## NbRhNi (Amm2, no. 38), Ti-on-Nb substitution (next to 2 Nb, 4 Ni and 6 Rh), dopant: Ti, 25%
PBEsol+DMFT results
largest long-lived d-shell local moment in the paramagnetic state: 0.102 Bohr magnetons
largest instantaneous d-shell moment m_inst: 1.739 Bohr magnetons

## Ti2VSn, slab cut parallel to the (110) plane, thickness ≈ 12 Å, indices referred to the ordered cell, Si substituted for the outermost Sn
PBEsol+DMFT results
largest long-lived d-shell local moment in the paramagnetic state: 1.138 Bohr magnetons
largest instantaneous d-shell moment m_inst: 2.241 Bohr magnetons
quasiparticle mass enhancement factor m*/mb: 1.520

## Hf2Ta2V3C7 (R3m, no. 160)
PBEsol+DMFT results
largest long-lived d-shell local moment in the paramagnetic state: 0.208 Bohr magnetons
largest instantaneous d-shell moment m_inst: 1.760 Bohr magnetons

## CrPS4 (C2/m, no. 12)
PBEsol+DMFT results
largest long-lived d-shell local moment in the paramagnetic state: 3.099 Bohr magnetons
largest instantaneous d-shell moment m_inst: 3.306 Bohr magnetons

## RuCo2Ni2Al5(11-20) (Cm, no. 8), 4.1 Å thick
PBEsol+DMFT results
largest long-lived d-shell local moment in the paramagnetic state: 0.494 Bohr magnetons
largest instantaneous d-shell moment m_inst: 1.445 Bohr magnetons
quasiparticle mass enhancement factor m*/mb: 1.549

## MgNiP(100) (P4/nmm, no. 129), 5.6 Å thick
PBEsol+DMFT results
largest long-lived d-shell local moment in the paramagnetic state: 0.099 Bohr magnetons
largest instantaneous d-shell moment m_inst: 0.963 Bohr magnetons
quasiparticle mass enhancement factor m*/mb: 1.237

## WV3SeTe7 (Cm, no. 8)
PBEsol+DMFT results
largest long-lived d-shell local moment in the paramagnetic state: 0.779 Bohr magnetons
largest instantaneous d-shell moment m_inst: 2.003 Bohr magnetons

## NbWPd2Si2(010) (P2_1/m, no. 11), 3.7 Å thick
PBEsol+DMFT results
largest long-lived d-shell local moment in the paramagnetic state: 0.197 Bohr magnetons
largest instantaneous d-shell moment m_inst: 1.769 Bohr magnetons
quasiparticle mass enhancement factor m*/mb: 1.080

## Nb4V2CN5 (P3m1)
PBEsol+DMFT results
largest long-lived d-shell local moment in the paramagnetic state: 0.183 Bohr magnetons
largest instantaneous d-shell moment m_inst: 1.716 Bohr magnetons

## Nb3Al2C (P4_132, no. 213)
PBEsol+DMFT results
largest long-lived d-shell local moment in the paramagnetic state: 0.110 Bohr magnetons
largest instantaneous d-shell moment m_inst: 1.696 Bohr magnetons

## Sr3CaFe4O12 (Amm2), neutral O vacancy (site 5 of 5), 40-atom cell
PBEsol+DMFT results
largest long-lived d-shell local moment in the paramagnetic state: 3.967 Bohr magnetons
largest instantaneous d-shell moment m_inst: 4.094 Bohr magnetons

## TaFeAs (P-62m)
PBEsol+DMFT results
largest long-lived d-shell local moment in the paramagnetic state: 0.546 Bohr magnetons
largest instantaneous d-shell moment m_inst: 1.797 Bohr magnetons
quasiparticle mass enhancement factor m*/mb: 1.714

## BaCoTe2O8(100) (C2/m, no. 12), 4.2 Å thick
PBEsol+DMFT results
largest long-lived d-shell local moment in the paramagnetic state: 0.688 Bohr magnetons
largest instantaneous d-shell moment m_inst: 1.597 Bohr magnetons

## Ti6In2N, slab cut parallel to the (111) plane, thickness ≈ 10 Å, indices referred to the ordered cell, Sc substituted for the outermost In
PBEsol+DMFT results
largest long-lived d-shell local moment in the paramagnetic state: 0.392 Bohr magnetons
largest instantaneous d-shell moment m_inst: 1.683 Bohr magnetons
quasiparticle mass enhancement factor m*/mb: 1.314

## MgPtPd4 (Cmmm, no. 65)
PBEsol+DMFT results
largest long-lived d-shell local moment in the paramagnetic state: 0.059 Bohr magnetons
largest instantaneous d-shell moment m_inst: 0.653 Bohr magnetons
quasiparticle mass enhancement factor m*/mb: 1.071

## SmPdP (P63/mmc), Co substituting for Pd, 1 in 8
PBEsol+DMFT results
largest long-lived d-shell local moment in the paramagnetic state: 0.198 Bohr magnetons
largest instantaneous d-shell moment m_inst: 1.412 Bohr magnetons

## MgZrRuRh (F-43m, no. 216)
PBEsol+DMFT results
largest long-lived d-shell local moment in the paramagnetic state: 0.052 Bohr magnetons
largest instantaneous d-shell moment m_inst: 1.394 Bohr magnetons

## CrCuAl2 (P4/mmm, no. 123), Mn-on-Cr substitution, site fraction 1/8
PBEsol+DMFT results
largest long-lived d-shell local moment in the paramagnetic state: 2.092 Bohr magnetons
largest instantaneous d-shell moment m_inst: 2.689 Bohr magnetons

## Sr3Zr2RuO9 (P4/mmm, no. 123), Y-on-Sr substitution (site 1 of 2), site fraction 1/6
PBEsol+DMFT results
largest long-lived d-shell local moment in the paramagnetic state: 0.883 Bohr magnetons
largest instantaneous d-shell moment m_inst: 1.602 Bohr magnetons

## LaTiPt2Zn(100) (I-4m2, no. 119), 8.1 Å thick
PBEsol+DMFT results
largest long-lived d-shell local moment in the paramagnetic state: 0.616 Bohr magnetons
largest instantaneous d-shell moment m_inst: 1.703 Bohr magnetons
quasiparticle mass enhancement factor m*/mb: 1.259

## MoW3O6 (R3, no. 146)
PBEsol+DMFT results
largest long-lived d-shell local moment in the paramagnetic state: 0.058 Bohr magnetons
largest instantaneous d-shell moment m_inst: 1.590 Bohr magnetons
quasiparticle mass enhancement factor m*/mb: 1.028

## Hf2CrSi2(100) (P4/mbm, no. 127), 9.6 Å thick
PBEsol+DMFT results
largest long-lived d-shell local moment in the paramagnetic state: 2.855 Bohr magnetons
largest instantaneous d-shell moment m_inst: 3.286 Bohr magnetons

## MnFe2PtNi12 (I4/mmm, no. 139), neutral Pt antisite on the Fe site, supercell of 32 atoms
PBEsol+DMFT results
largest long-lived d-shell local moment in the paramagnetic state: 3.713 Bohr magnetons
largest instantaneous d-shell moment m_inst: 3.835 Bohr magnetons

## Cs2NbSBr5 (I4mm, no. 107)
PBEsol+DMFT results
largest long-lived d-shell local moment in the paramagnetic state: 0.000 Bohr magnetons
largest instantaneous d-shell moment m_inst: 1.593 Bohr magnetons

## Ru5Rh3Co4 (P3m1), Ni substituting for Co (next to 6 Co, 3 Rh and 3 Ru), 25% Ni
PBEsol+DMFT results
largest long-lived d-shell local moment in the paramagnetic state: 0.940 Bohr magnetons
largest instantaneous d-shell moment m_inst: 1.696 Bohr magnetons

## HoFe3C2 (P6/mmm, no. 191)
PBEsol+DMFT results
largest long-lived d-shell local moment in the paramagnetic state: 0.416 Bohr magnetons
largest instantaneous d-shell moment m_inst: 1.737 Bohr magnetons
quasiparticle mass enhancement factor m*/mb: 1.558

## LaFe2AlO6 (Imm2)
PBEsol+DMFT results
largest long-lived d-shell local moment in the paramagnetic state: 4.665 Bohr magnetons
largest instantaneous d-shell moment m_inst: 4.695 Bohr magnetons

## Hf5MnRh4(110) (P4/mmm, no. 123), 4.5 Å thick
PBEsol+DMFT results
largest long-lived d-shell local moment in the paramagnetic state: 1.970 Bohr magnetons
largest instantaneous d-shell moment m_inst: 2.662 Bohr magnetons

## ZrMn6GaGe5 (P-6m2, no. 187), Si-on-Ge substitution (site 4 of 4), site fraction 1/15
PBEsol+DMFT results
largest long-lived d-shell local moment in the paramagnetic state: 1.963 Bohr magnetons
largest instantaneous d-shell moment m_inst: 2.641 Bohr magnetons

## Ti2Ag (I4/mmm, no. 139)
PBEsol+DMFT results
largest long-lived d-shell local moment in the paramagnetic state: 0.110 Bohr magnetons
largest instantaneous d-shell moment m_inst: 1.679 Bohr magnetons
quasiparticle mass enhancement factor m*/mb: 1.184

## Mn3Ga2Al2(100) (C2/m, no. 12), 12.1 Å thick
PBEsol+DMFT results
largest long-lived d-shell local moment in the paramagnetic state: 3.451 Bohr magnetons
largest instantaneous d-shell moment m_inst: 3.603 Bohr magnetons

## angelellite (Fe4As2O11), neutral missing O atom (site 2 of 6), supercell of 34 atoms
PBEsol+DMFT results
remark: not the ground state
largest long-lived d-shell local moment in the paramagnetic state: 4.729 Bohr magnetons
largest instantaneous d-shell moment m_inst: 4.754 Bohr magnetons